elemental rhodium (Fm-3m, #225), free-standing (100) slab, 0.19 nm thick,, 1 monolayer, 300 K, transport along [011] / RPBE on rescaled r²SCAN geometries (remark: not checked against measurements) / ballistic conductance per width (Fermi level shifted by -0.2 eV): 6.93 G₀/nm / ballistic conductance per width (Fermi level shifted by -0.1 eV): 6.71 G₀/nm / ballistic conductance per width (Fermi level shifted by +0.1 eV): 6.15 G₀/nm / ballistic conductance per width (Fermi level shifted by +0.2 eV): 5.90 G₀/nm
anatase titanium(IV) oxide, migration of the Cu interstitial, path: the lowest for long-range travel, charge +2 / DFT-r2SCAN (remark: the supercell may bias an open shell's anisotropy; not checked against measurements) / slope of the migration barrier with tensile biaxial strain in the (001) plane: 30 meV/% / slope of the migration barrier with tensile strain under uniaxial stress along [100] (minimum over orientations): -56 meV/% / slope of the migration barrier with tensile strain under uniaxial stress along [100] (maximum over orientations): 80 meV/%
disilicon dinitride oxide (Cmc2<sub>1</sub>, #36), Si-site Rh / DFT-r2SCAN (remark: the spin is unsure) / unpaired electrons (charge +1): 0.0 / unpaired electrons (charge 0): 1 / unpaired electrons (charge -3): 2 / unpaired electrons (charge -4): 1 / local moment on the Rh atom (charge 0, in its PAW sphere): 0.58 μB / local moment on the Rh atom (charge -3, in its PAW sphere): 1.26 μB
molybdenum (Im-3m, #229), Ni on a lattice site / RPBE + defect scattering theory / residual resistivity in the dilute limit: 6.24 μΩ cm per at.%
the reaction H2* + F* → HF* + H* on W(110) / rev-vdW-DF2 (remark: this method missed its lab check) / activation barrier from the separately adsorbed reactants: 0.84 eV
low-density a-InGaZnO<sub>4</sub> (ρ = 5.53 g/cm³), Ga atom (bonded to 4 O; 3.39 Å from the defect) at interstitial H (charge -1; as a hydroxyl; nearest metals Zn at 2.4 Å, Zn at 2.5 Å, Zn at 2.6 Å, In at 3.3 Å and Ga at 3.4 Å) / LAK on r²SCAN geometries (remark: such values missed their lab check; a learned potential made the glass; it may ionize in a larger cell; metals trap two of the electrons, and in HSE06 such forms are almost never as stable as charge +1; includes a lasting rearrangement of the glass) / quadrupole coupling C_Q of ⁷¹Ga: -11.9 MHz
gaseous MoCl(PMe3)2⁻, triplet, anion of: chlorobis(trimethylphosphine)molybdenum / ωB97X-D3(BJ) / Hirshfeld charge on the Mo atom: -0.06 e / Hirshfeld charge on the Cl atom: -0.45 e / least positive Hirshfeld charge on one trimethylphosphine ligand: -0.31 e / most positive Hirshfeld charge on one trimethylphosphine ligand: -0.17 e / Hirshfeld spin population on the Mo atom: 1.73 / Hirshfeld spin population on the Cl atom: 0.04
amorphous In-Ga oxide (In:Ga = 1:2), O atom (bonded to 2 In and 1 Ga at 1.86 to 2.19 Å), defect-free, quenched sample 1 / HSE06 on r²SCAN geometries (remark: such values missed their lab check; a learned potential made the glass) / quadrupole coupling C_Q of ¹⁷O: 4.34 MHz